DFT results

*RhCl(CO)2 → *Rh(CO)2 + *Cl on CH3*-precovered Rh(211), 7.5 CH3* nm⁻², simulation cell of 1.07 nm² in the surface plane by harmonic transition-state theory on r²SCAN+rVV10//rev-vdW-DF2 (remark: the same calculation in rev-vdW-DF2 missed its lab check on clean surfaces' barriers; the layer rearranges into a higher form than its reference, and a lower one may exist; the barrier may be too high, as the path starts above the reactants' lowest state; the saddle has no imaginary mode on a rigid slab; the slab's lower magnetic state isn't used; may be too fast, as any rise to the separated fragments isn't counted) → log10 of the forward rate constant in s⁻¹ (200 °C) 8.4, log10 of the forward rate constant in s⁻¹ (300 °C) 9.1, log10 of the forward rate constant in s⁻¹ (400 °C) 9.6